monoclinic Ga2O3 (C2/m, #12), prototype: β-Ga2O3, cell: b < c < a, beta = 104°, uniaxial strain ⊥ (100), lateral cell vectors fixed by r²SCAN (remark: past the first instability in r2SCAN) => in-plane normal stress (along [010], at the highest stress, positive in tension) 9.57 GPa, in-plane normal stress (perpendicular to [010] in the plane, at the highest stress, positive in tension) 9.13 GPa, shortest Ga-O distance (among the unstrained crystal's neighbours, at the highest stress) 1.86 Å, longest Ga-O distance (among the unstrained crystal's neighbours, at the highest stress) 2.28 Å
Sc_Al–V_N pair at the 180° domain wall lying in the (11-20) plane of wurtzite AlN, armchair inversion domain boundary, charge state +1, defect pair at (0.333, 0.667, 0) and (-0.333, 0.333, 0) in the nonpolar parent cell, wall area 107 Å² per pair by HSE06 on r2SCAN+rVV10 geometries (remark: not checked against measurements; uncorrected for its images' field, which can attract the wall) => binding energy to the wall (positive if they attract) 0.287 eV, size of its energy difference between the two domains 0.000 eV
amorphous Si3N4 with NH2 and NH surface densities of 4.3 and 4.3 nm⁻², etch step (*N)3Si(NH2) + HF(g) → (*N)2SiF(NH2) + *NH (HF breaking the Si-N back bond), Si site with initial Si-N bond lengths of 1.73, 1.73, 1.79 and 1.79 Å, cleavage of the 1.79 Å bond, 1.16 nm² surface cell by RPBE//r2SCAN+rVV10 (remark: not checked against measurements; one patch of a glass that a learned potential made; one site of one small amorphous model; the surface is metastable, as it has a lower form) => adsorption energy before reaction (negative if bound) -0.48 eV, reaction energy (from the separated reactants to the product, at the best site found) -1.66 eV
the aqueous cleavage of the Si-N bond of Si(OSi(OH)3)(OH)2-NHSiH3 (a cluster model of nitride with silica on it) by HF with H3O⁺, 3 further explicit waters, etchant at 1 mol/L, its parts already together, associative path by ωB97M-V/C-PCM//B3LYP-D4 (remark: this method missed its lab check; the change with temperature is unreliable; ωB97M-V's Si-N barriers are far below those from measured etch rates) => log10 of the Eyring rate per bond in s⁻¹ (80 °C, 1 mol/L of preassociated etchant) 7.6
lone lithium (Li) atom on free-standing pristine monolayer 1H-MoS2, lattice stretched 2% in both in-plane directions by RPBE on r2SCAN+rVV10 geometries (remark: the same calculation in r2SCAN+rVV10 missed its lab check) => binding energy (at its deepest site, against the free atom, positive if bound) 1.72 eV
the gas-phase ion-pair formation e⁻ + MoO2Cl(OEt) → MoO2(OEt)⁺ + Cl⁻ + e⁻ by ωB97M-V//ωB97X-D3(BJ) (remark: not checked against measurements) => thermochemical threshold energy at 0 K 9.22 eV
bare Ge(100), with buckled dimers (p(2×2)), surface Ge atom (bonded to 3 Ge, and to Hf of the adsorbate; 0.3 Å below the adsorbate-free surface's top heavy atom) beside the adsorbed product of the step Hf(NMe2)4 → Hf(NMe2)3* + NMe2*, coverage 0.78 per nm² by r2SCAN+rVV10 (remark: the product may have lower forms) => shortest bond length Ge-Ge 2.46 Å, longest bond length Ge-Ge 2.53 Å, bond length Ge-Hf (to the adsorbate) 2.69 Å
bare, unpassivated (-111) surface of the monoclinic polymorph of HfO2, B atom (in B2H6; bonded to 4 H, and to Hf of the surface) of reacted B2H6 (rearranged), adsorbed at an areal density of 0.76/nm² by PBEsol ΔSCF on r2SCAN+rVV10 geometries (remark: its lab check passed, but had no case like this; other products may be lower) => core-level B 1s binding energy (from the vacuum level of the adsorbate-free surface, calibrated to one measured line) 193.79 eV
4H-SiC (P63mc), Mg on C's site, 4H polytype, quasi-cubic (k) C site, charge +2, 2 unpaired electrons, Mg relaxed off the site by r2SCAN + T-matrix (remark: not checked against measurements; the defect's scattering is probably a little low; a weak resonance can come from the cell's size; leaves out scattering by the defect's spin or reorientation) => resonant phonon-scattering frequency 3.5 THz
reaction hfac* → CHC(CF3)O* + CF3CO* on Ru(0001), hfac: hexafluoroacetylacetonate by optB88-vdW//rev-vdW-DF2 (remark: not checked against measurements) => reaction energy (each species adsorbed separately) 0.12 eV
gas-phase dissociation MoCl3(OEt)⁺ → MoCl3⁺ + OEt by ωB97M-V//ωB97X-D3(BJ) (remark: not checked against measurements; a structure keeps a stray imaginary mode) => dissociation energy at 0 K 4.22 eV
an isolated pair of neutral H and Cr atoms, lowest electronic state found, spin-unrestricted by scalar-relativistic CCSD(T) (remark: unlike r2SCAN's) => net number of unpaired spins (0.5 Å apart) 3, net number of unpaired spins (0.6 Å apart) 3
wurtzite AlN, Co_i defect by DD-RSH-CAM (remark: a lower state may be missing; less sure for a partly filled d or f shell; this method missed its lab check) => transition level above valence band (+2/+1) 2.77 eV, transition level below conduction band (+2/+1) 3.62 eV
aqueous reaction with reactants HF and GeH2(OH)(SiH3) and products GeH2F(OH) and SiH4, purely implicit solvation in pure water, undissociated molecules at 1 M by DLPNO-CCSD(T)/CBS//B3LYP-D4 plus ωB97M-V/SMD solvation (remark: checked against only a few measurements; the continuum hydrates HF too weakly) => Gibbs energy of reaction at 25 °C -58.4 kJ/mol
the gas-phase dissociative electron attachment e⁻ + GeH(CF3) → Ge(CF3) + H⁻ by B2GP-PLYP-D3(BJ)//ωB97X-D3(BJ) (remark: not checked against measurements) => thermochemical threshold energy at 0 K 2.34 eV
gas-phase reaction SnCl3(OSiMe3) → SnCl3 + OSiMe3 by a collision-limit estimate on CCSD(T)//PBE0-D3(BJ) (remark: not checked against measurements) => log10 of an upper bound on the high-pressure rate constant in s⁻¹ (200 °C) -23.8, log10 of an upper bound on the high-pressure rate constant in s⁻¹ (300 °C) -16.2, log10 of an upper bound on the high-pressure rate constant in s⁻¹ (400 °C) -10.9
InGaZnO4 (amorphous, low density, 4.75 g/cm³), In atom (bonded to 5 O; 2.56 Å from the defect) at an O vacancy (charge +2; the missing O was bonded to 3 In; nearest metals In at 2.2 Å, In at 2.3 Å, In at 2.6 Å, Ga at 3.3 Å and Zn at 3.7 Å) by HSE06 on r2SCAN geometries (remark: such values missed their lab check, which had only other elements; a learned potential made the glass; includes a lasting rearrangement of the glass) => quadrupole coupling C_Q of ¹¹⁵In 377 MHz
Ge–Si bond-breaking step for Ge(OSiH3)3-SiH3 + HF2⁻ in aqueous solution (cluster model of the SiGe underlying the native oxide), with 3 extra explicit water molecules and 1 M etchant, via an associative route by LC-ωPBE-D3(BJ)/SMD//B3LYP-D4 (remark: this method missed its lab check) => Gibbs energy of the product complex relative to the separated reactants (25 °C) -15.3 kJ/mol
amorphous Ga-Zn oxide (Ga:Zn = 1:5), O atom (bonded to 1 Ga and 2 Zn; 3.53 Å from the defect) at interstitial H (charge -1; as H on metal; nearest metals Zn at 1.6 Å, Zn at 1.8 Å, Zn at 2.6 Å, Ga at 2.9 Å and Zn at 3.2 Å) by HSE06 on r2SCAN geometries (remark: such values missed their lab check; a learned potential made the glass; usually not the lowest form at this charge) => quadrupole coupling C_Q of ¹⁷O 5.00 MHz
the reaction Al(CH3CH(CH2)CH3)I2* → Al(CH3CH(CH2)CH3)I* + I* on Al/Sc-terminated Al3Sc(111) by harmonic transition-state theory on optB88-vdW//rev-vdW-DF2 (remark: the same calculation in rev-vdW-DF2 missed its lab check on barriers) => log10 of the forward rate constant in s⁻¹ (200 °C) 11.3, log10 of the forward rate constant in s⁻¹ (300 °C) 11.5, log10 of the forward rate constant in s⁻¹ (400 °C) 11.6, log10 of the backward rate constant in s⁻¹ (300 °C, per site at unit coverages) 10.5, log10 of the reaction probability per collision from the gas (300 °C) 0.0
anatase TiO2 with 2 Ti replaced by Hf in a supercell of 8 formula units, one unstressed quasirandom C2/m supercell, prototype anatase axes ordered a ≤ b, constant-strain values for one domain at 0 K by r2SCAN+rVV10 with PBEsol's Born charges and ε∞ (remark: this method missed its lab check; functionals give different space groups) => mean static permittivity 55.0, static permittivity along a 92.7, static permittivity along b 49.4, static permittivity along c 22.8
reaction Ir(EtCp)(CO)2* + O* → Ir(cyclo[C(CHCH3)CHCHCHCH])(CO)2* + OH* on Ir(111) by harmonic transition-state theory on r2SCAN+rVV10//rev-vdW-DF2 (remark: the same calculation in rev-vdW-DF2 missed its lab check on barriers) => log10 of the forward rate constant in s⁻¹ (200 °C, per site at unit coverages) 2.2, log10 of the forward rate constant in s⁻¹ (300 °C, per site at unit coverages) 4.1, log10 of the forward rate constant in s⁻¹ (400 °C, per site at unit coverages) 5.5, log10 of the backward rate constant in s⁻¹ (300 °C, per site at unit coverages) -0.3
amorphous-phase MgSiO3, reaction Mg-O + H2O → Mg-OH + H-O of one molecule with one Mg-O bond, arithmetic mean across 2 typical bonds by r2SCAN on r2SCAN+rVV10 geometries (remark: barely checked against measurements; a learned potential made the glass; probably about 0.2 eV too low, to judge by coupled cluster on molecules; the search is unsure in glasses with a metal; many such bonds gave no path; the molecule may have easier ways to react; at some sites the attacked bond doesn't fully break; at some sites the product is barely a minimum) => transition-state energy (relative to the free gas and the empty glass) 0.90 eV
OH-terminated amorphous Al2O3 (7.2 OH nm⁻²), reaction MoCl5 → MoCl4* + Cl* at a full inhibitor layer of butylsilane (bound by SiH3(nBu) + H* → SiC4H11* + H2; 2.7 per nm²), less one molecule per cell,, 1.11 nm² surface unit cell, gas-phase pressure of 10 Pa by transition-state theory on rev-vdW-DF2//r2SCAN+rVV10 (remark: not checked against measurements; from a constrained structure, not a true saddle; in the adsorbed product the ligand only bridges to the surface; one patch of a glass that a learned potential made; the constraint may raise the top; the product can fall back, so it assumes a further step that takes 1 s; the slab has a lower form; with estimated vibrations) => log10 of the net rate per site in s⁻¹, ignoring competing reactions (250 °C) -5.8, log10 of the net rate per site in s⁻¹, ignoring competing reactions (400 °C) -7.6, log10 of the net rate per site in s⁻¹, ignoring competing reactions (550 °C) -8.7